Computed values

Mg$_{7}$In$_{2}$(11-20) surface in P-31m (5.5 Å thick film) was studied in MS0 (remark: doubtful: the cells may differ in a second way, such as a distortion that only some of them made, so their differences needn't come from the stated change), where its WF equals 3.79 eV.